| Compound | Case | Theory | Remark | Energy of the crystal that it was cut from relative to the bulk monoclinic (P21/c) phase [meV per cation] |
|---|---|---|---|---|
| freestanding HfO2 membrane with (111) faces and 5 cation layers, derived from the cubic Fm-3m polymorph | H2O coverage of 2 per 44 Å² on each side | r2SCAN+rVV10 | not checked against measurements | 203.1 |
| t-ZrO2 (110) slab in vacuum (P42/nmc, 6 cation layers) | Miller indices referred to a 3.6 × 3.6 × 5.2 Å cell, 2 NH3 adsorbed per 26 Å² surface cell on each side | r2SCAN on r2SCAN+rVV10 geometries | not checked against measurements | 79.8 |
| a free-standing (011) film of 8 cation layers cut from polar orthorhombic (Pca21) Hf0.5Zr0.5O2 | polar axis c, Hf and Zr in alternate planes, with 1 NH3 taken up on each face per 37 Å² cell | r2SCAN+rVV10 | not checked against measurements | 38.7 |